Simulation summary

HSE06 hybrid DFT run on wurtzite aluminum nitride, complex of carbon incorporated on the nitrogen sublattice and silicon incorporated on the aluminum sublattice, charge +1, spin 1/2, about Cs symmetry, nucleus: Si with 3 N at 1.78 Å and 1 C at 1.82 Å, part of the defect, 1.82 Å from the atom with the most spin finished: site spin magnetisation (Voronoi-cell integration) = 0.005 electrons, PAW-sphere s spin population of the atom = -0.003 electrons, p-projected spin magnetization within the atom's PAW sphere = -0.006 electrons, d-orbital spin population in the atom's PAW sphere = 0.006 electrons
PBEsol on HSE06 geometries run on silicon-I, complex of substitutional gold and substitutional sulfur, charge +1, spin 1, about C3v symmetry, nucleus: Au with 3 Si at 2.40 Å and 1 S at 2.71 Å, part of the defect and with the most spin (remark: the ground state is unsure) finished: site spin magnetisation (Voronoi-cell integration) = 0.321 electrons